DFT results

compound & theory & remark & electron barrier [eV] & hole barrier [eV] \\
\hline
SrRuO$_{3}$ (010) on Ba$_{2}$MgWO$_{6}$ (100) & r2SCAN+rVV10 with HSE06 band edges & this method failed a lab check: a barrier's change between two metals on one substrate & 1.45 & 2.84 \\